DFT results

r2SCAN+SOC predicts that Li2AgAsSe4 (I-4) has a r2SCAN gap with the coupling of 1.16 eV.

r2SCAN+SOC gives Na$_{2}$CdTiO$_{4}$ (I-4) a r2SCAN gap with the coupling of 3.29 eV.

r2SCAN+SOC gives CsCa(N$_{3}$)$_{3}$·H$_{2}$O (P-1) a r2SCAN gap with the coupling of 4.50 eV.

r2SCAN+SOC gives Ba$_{2}$InBiO (P2$_{1}$/m) a r2SCAN gap with the coupling of 0.27 eV.

r2SCAN+SOC gives Ba$_{4}$BiAsO (I4mm) a r2SCAN gap with the coupling of 0.54 eV.

r2SCAN+SOC gives cubic double perovskite Sr2CdWO6 (Fm-3m, no. 225) a r2SCAN gap with the coupling of 3.29 eV.

r2SCAN+SOC predicts that TeSe$_{2}$ (P-3m1) has a r2SCAN gap with the coupling of 0.00 eV.

r2SCAN+SOC predicts that ordered Cs$_{1.5}$Na$_{0.5}$BeF$_{4}$ (P-3m1) has a r2SCAN gap with the coupling of 7.80 eV.

r2SCAN+SOC gives LiCuZrSeS$_{2}$ (Cmcm) a r2SCAN gap with the coupling of 0.45 eV.

r2SCAN+SOC gives SrCdIn$_{2}$Cl$_{6}$ (P4mm) a r2SCAN gap with the coupling of 3.56 eV.

r2SCAN+SOC gives Al$_{2}$O$_{3}$ (P2$_{1}$/m) a r2SCAN gap with the coupling of 4.64 eV. Experiment gives Al2O3 (phase not stated) a band gap of 8.8 eV.

r2SCAN+SOC gives Cs$_{6}$Au$_{2}$HCl$_{3}$ (C2/m) a r2SCAN gap with the coupling of 2.72 eV.

r2SCAN+SOC predicts that Na$_{2}$Ca$_{3}$PbO$_{6}$ (C2/m) has a r2SCAN gap with the coupling of 2.24 eV.

r2SCAN+SOC predicts that Rb$_{2}$B$_{2}$Se$_{7}$ (C2/c) has a r2SCAN gap with the coupling of 2.12 eV.

r2SCAN+SOC predicts that C$_{10}$H$_{16}$O$_{5}$ (P-1) has a r2SCAN gap with the coupling of 4.55 eV.

r2SCAN+SOC gives Na2PdO2 (Immm) a r2SCAN gap with the coupling of 1.58 eV.

r2SCAN+SOC gives In$_{2}$Se$_{3}$ (I4$_{1}$/amd) a r2SCAN gap with the coupling of 0.71 eV. Experimentally, In2Se3 (α) has a band gap of 1.2 eV.

r2SCAN+SOC gives Sr3Ga3NbSi2O14 (P321) a r2SCAN gap with the coupling of 4.23 eV.

r2SCAN+SOC gives anti-PbCl2-type Rb$_{2}$S a r2SCAN gap with the coupling of 2.69 eV.

r2SCAN+SOC gives Rb2PbTeS (P21/m) a r2SCAN gap with the coupling of 1.24 eV.

r2SCAN+SOC gives Na2PoO2(OH)4 (C2/c) a r2SCAN gap with the coupling of 2.10 eV.

r2SCAN+SOC predicts that Hf2MoO4(PO4)2 (Pbcn) has a r2SCAN gap with the coupling of 3.69 eV.

r2SCAN+SOC gives CuInSiSe$_{4}$ (I-4) a r2SCAN gap with the coupling of 1.42 eV.

r2SCAN+SOC predicts that CeMgSbN (P4/nmm) has a r2SCAN gap with the coupling of 0.15 eV.

r2SCAN+SOC gives CsGa$_{2}$P$_{5}$O$_{16}$ (Pc) a r2SCAN gap with the coupling of 5.53 eV.

r2SCAN+SOC gives Rb$_{3}$Cd$_{2}$Cl$_{2}$F$_{5}$ (I4/mmm) a r2SCAN gap with the coupling of 4.22 eV.

r2SCAN+SOC gives Ba3SrSi8O8N8 (P1) a r2SCAN gap with the coupling of 4.40 eV.

r2SCAN+SOC predicts that TlSn$_{2}$Br$_{5}$ (I4/mcm) has a r2SCAN gap with the coupling of 2.47 eV.

r2SCAN+SOC predicts that Ba$_{3}$Sr$_{3}$As$_{2}$P$_{4}$ (P-62m) has a r2SCAN gap with the coupling of 0.65 eV.

r2SCAN+SOC predicts that C$_{13}$H$_{11}$F$_{6}$N$_{4}$P (P2$_{1}$/m) has a r2SCAN gap with the coupling of 3.61 eV.

r2SCAN+SOC predicts that ScMoO4Cl (C2/m) has a r2SCAN gap with the coupling of 3.54 eV.

r2SCAN+SOC gives LaPtF$_{7}$ (P2$_{1}$/c) a r2SCAN gap with the coupling of 2.88 eV.